According to optB88-vdW//rev-vdW-DF2, cleavage of iodine from surface-bound TaI3, with TaI2 and I both staying adsorbed, on Al3Ta(110) terminated by aluminum (remark: this method puts whole depositions too far uphill) has a reaction energy relative to isolated adsorbed species, without coadsorbate interactions of -0.04 eV.
According to r²SCAN+rVV10//rev-vdW-DF2, the reaction Sc(Me-amd)Cp2(g) + 3 Al(CH3)3(g) → Al3Sc(s) + 21/5 CpH(g) + 2 HCN(g) + 47/5 H2(g) (Me-amd: N,N'-dimethylacetamidinate) (remark: this method missed its lab check, putting depositions too far uphill) has an electronic energy of reaction of 12.78 eV, a Δ_rG at 200 °C, p_i = 1 bar for every gas of 4.96 eV, a Δ_rG at 300 °C, p_i = 1 bar for every gas of 3.71 eV and a Δ_rG at 400 °C, p_i = 1 bar for every gas of 2.45 eV.
According to B2GP-PLYP-D3(BJ)//ωB97X-D3(BJ), the gas-phase dissociative electron attachment e⁻ + In(OH)2 → In(OH) + OH⁻ (remark: not checked against measurements) has a thermochemical threshold E_th(0 K) of -0.08 eV.
At the RPBE ΔSCF on r²SCAN+rVV10 geometries level, a Mo atom (bonded to 6 F, and to Ru of the surface) of intact adsorbed MoF6 on uncovered (0001) face of ruthenium (areal coverage of 0.99 per square nanometer) (remark: not checked against measurements; at best metastable, as a reacted form is lower; less sure for a transition metal in a compound) shows a shift in Mo 3d5/2 core ionisation energy (binding energy plus adsorbate-free surface work function) relative to molybdenum attached to 6 F in MoF6 gas of -7.79 eV.
According to HSE06-D3(BJ)//r²SCAN+rVV10, the etch step (*Si)2(*SiF)Si• + COF2(g) → (*Si)2(*SiF)SiF + COF(g) (the dangling bond taking F from COF2) on Si(100)-(2×1):F with one F on each dimer atom (1.18 nm^2 surface supercell) (remark: not checked against measurements) has an E_ads before reaction (negative = bound) of -0.36 eV, a reaction energy from the separated reactants to the separated products of -0.25 eV, an energy of reaction from the isolated reactants to the adsorbed products, without desorption of -0.54 eV and an energy to desorb the gaseous product of 0.29 eV.
At the B3LYP-D4/C-PCM level, the second intermediate in the aqueous cleavage of the Si-N bond of Si(NH2)3-NHSiH3 (a cluster model of silicon nitride) by HF with H3PO4 (3 further explicit waters, etchant at 1 mol/L, its parts already together, associative path; at this point: adduct) shows a distance between the central Si and the leaving N of 1.701 Å, a new Si–F bond length of 1.694 Å and an angle of the new bond relative to the bond to the leaving group of 92 deg.
According to optB88-vdW//r²SCAN+rVV10, the reaction MoCl5 → MoCl4* + Cl* at a full inhibitor layer of acetylacetone (enol) (bound by Hacac + OH* → C5H7O2* + H2O; 2.8 per nm²) on native oxide of Co metal (wurtzite CoO(0001) model, 5.7 bridging OH groups per nm²) (simulation cell cross-section 1.40 nm²) (remark: not checked against measurements; its electronic state is in doubt; other bonds change too; this method nearly closes the oxide's gap) has a reaction energy with the products still adsorbed, referenced to the separated reactants of -2.77 eV.
According to DD-PBE0 on r²SCAN+rVV10 geometries, germanium-alloyed rutile TiO2 containing 1 Ge in place of Ti per 8 formula units ((101) epi layer, fully strained to SnO2, sp. gr. P1) (remark: not checked against measurements) has a calculated bandgap of 3.53 eV.
According to ωB97M-V/SMD//B3LYP-D4, the third intermediate in the aqueous cleavage of the Si-O bond of Si(OSiH3)F2-OSiH3 (a cluster model of SiO2) by HO2⁻ (keeping its O-O bond) (3 further explicit waters, etchant at 1 mol/L, associative path; at this point: adduct) has a Wiberg bond order (WBO) of the silicon–oxygen bond to the leaving group of 0.31, an IAO-derived charge of the silicon center of 1.89 e and a net atomic charge of the leaving O from IAO population analysis of -0.84 e.
At the r²SCAN on r²SCAN+rVV10 geometries level, a Si atom (bonded to 3 C and Cl) of intact adsorbed SiMe3Cl on bare amorphous InGaZnO4 substrate (areal coverage of 0.86 per square nanometer) (remark: one small patch, and a learned potential made the glass; at best metastable, as a reacted form is lower) shows a Bader effective charge of silicon in the ground state of 2.78 e, a Si Bader charge (core-hole state, incl. hole charge) of 1.80 e and a ΔN_Bader of the adsorbate (core-hole state minus ground state, overestimates charge transfer) of 0.10.
According to ωB97M-V//ωB97X-D3(BJ), the gas-phase dissociation ZnMe2(PMe3)⁺ → ZnMe2⁺ + PMe3 (remark: not checked against measurements) has a reaction energy for dissociation at 0 K of 2.07 eV.
At the DD-RSH-CAM level, Ir on Al's site in CuAu-ordered GaAlAs2 (P-4m2) (an ordered alloy) shows a most positive thermodynamically stable charge state of 2 e.
According to transition-state theory on r²SCAN+rVV10, an individual Ru adatom on Cu(100) in the presence of 0.25 ML of coadsorbed N (remark: not checked against measurements; the added element's arrangement is assumed; the prefactor is assumed, and may be tenfold off) has a surface-diffusion hop rate per path, lowest-barrier direction, 25 °C of 0.0046 s⁻¹, a surface-diffusion hop rate per path, lowest-barrier direction, 100 °C of 6.4 s⁻¹, a surface-diffusion hop rate per path, lowest-barrier direction, 250 °C of 26000 s⁻¹ and a surface-diffusion hop rate per path, lowest-barrier direction, 400 °C of 2.8e+06 s⁻¹.
At the B3LYP-D4/C-PCM level, the intermediate in the aqueous cleavage of the B-O bond of B(OH)2-OSi(OH)3 (a cluster model of borosilicate glass) by water (helped by NH3) (3 further explicit waters, etchant at 1 mol/L, associative path; at this point: adduct) shows a distance between the central B and the leaving O of 1.463 Å.
According to RPBE//rev-vdW-DF2, an adlayer of N(CH3)2 on Si-terminated C54-TiSi2(111) (1.36 nm² cell) (remark: not checked against measurements; the surface itself rearranges) has an average formation energy per adsorbate at a coverage of 5.9 nm⁻², relative to gas-phase CH4, NH3 and H2 of 2.89 eV.
At the r²SCAN-D4//ωB97X-D3(BJ) level, gaseous TaCl2I (name: dichloroiodotantalum) (remark: not checked against measurements; probably a little low, as the bonds to iodine come out too short) shows an E(neutral) − E(anion) at the anion's equilibrium geometry of 1.84 eV.